Simulation summary

At the vdW-DF level, the (100) surface of PtNi6Zn2 in C2/m (7.6 Å film) shows a WF of 3.85 eV. According to hybrid DFT (HSE06), Fe1 La2 Mg1 S5 Se1 in P1 has a largest local magnetic moment (spin contribution) of 2.462 μB. According to HSEsol, the (11-20) surface of YScSb2 in P-3m1 (12.6 Å film) (remark: doubtful: it includes the strain energy of another functional's geometry) has a surface formation energy of 1.09 J m⁻². At the hybrid DFT (HSE06) level, Y2Co2Zn in Immm shows a theoretical E_gap of 0.00 eV. At the r2SCAN+SOC level, Sn substituting for Ga (5-fold site) in La2ZnGa3Al4 in P-4m2 (1 in 12) shows a density of states within about 0.4 eV of the Fermi energy of 0.361 states/eV per atom. According to TM, substitutional Zr on the Y site (7-fold site) in Ir2 Pd1 Y4 in R-3m (1-in-16 replacement) has a density of states within about 0.4 eV of the Fermi energy of 0.551 states/eV per atom. According to DFT-PBEsol, La2 O1 S2 in Cmc2_1 has an electron band mass of 0.61 mₑ. According to HISS, the (11-20) surface of InMnGaF6 in P312 (10.9 Å film) has a largest local magnetic moment (spin contribution) of 4.479 μB. According to r2SCANh, O substituting for Cl in Rb2AgCuBr4Cl2 in I4/mmm (1 in 8) (remark: doubtful) has a theoretical largest energy gap near the Fermi level of 0.259 eV and a net spin magnetic moment per cell of 1 μB. According to vdW-DF2, the Mn1 Ni3 (100) surface in I4/mmm (5.2 Å thin film) (remark: not the ground state) has a net spin moment of 1.32 μB per atom. According to DFT-PBEsol, Pt in P63/mmc has a density of states within about 0.4 eV of the Fermi energy of 1.537 states/eV per atom. At the hybrid DFT (HSE06) level, Nb3WMo4 in P4/mmm shows a density of states within about 0.4 eV of the Fermi energy of 0.468 states/eV per atom. According to DFT-PBEsol, the (10-10) surface of Ca2Zn3Al in P63/mmc (9.6 Å film) has a density of states within about 0.2 eV of the Fermi energy of 0.423 states/eV per atom. At the DFT (LDA) level, substitutional P on the O site (site 2 of 3) in Ca1 O3 Se1 in P2_1/c (1-in-24 replacement) (remark: doubtful: it includes the strain energy of another functional's geometry) shows a substitution energy of 6.18 eV. According to vdW-DF-cx, neutral vanadium on the W site in S8 Sn1 V1 W2 in Imm2 (24 atoms per supercell, pure elements as reference) (remark: doubtful: it includes the strain energy of another functional's geometry) has a defect formation energy of -0.29 eV. According to r2SCAN+rVV10, the Ag2 Au1 Sn1 (100) surface in I-4m2 (6.5 Å thin film) has a WF of 4.40 eV.